Calculated properties

Formula  Space group  System  Method  Result
Hf2ZrTiSi4  Pm  -1.5% biaxial strain in the (100) plane  GGA-PBEsol  longest distance from Hf to its first shell of neighbours 2.895 Å; strain normal to the (100) plane 0.805 %
La2TiGaO6  P4/mmm, no. 123  at 5 GPa  HSE06  largest spin moment on one atom 0.492 μB